formula; space group; functional; lowest optical phonon at the zone centre (negative if imaginary) [cm⁻¹]
AlFe5Si4; P4/mmm, no. 123; GGA-PBEsol; 90.86
Tl2YNaCl6; R-3, no. 148; PET-OMat-S (machine-learned potential); 25.52